Formula, Space group, Case, Functional, min. Co-Co distance at max. stress (neighbors defined at zero strain) [Å], Longest Co–Co bond length at peak stress (bonds as defined in the unstrained crystal) [Å], min. Fe-Fe distance at max. stress (neighbors defined at zero strain) [Å], Longest Fe–Fe bond length at peak stress (bonds as defined in the unstrained crystal) [Å], d_min(Co–Fe) at peak stress (neighbor pairs of the unstrained lattice) [Å], max. Co-Fe interatomic distance at max. stress (zero-strain neighbor list) [Å]
CoFe, Pm-3m, "in shear on (112) along [-1-11], other stresses relaxed", PBEsol, 2.66, 3.11, 2.66, 3.11, 2.4, 2.47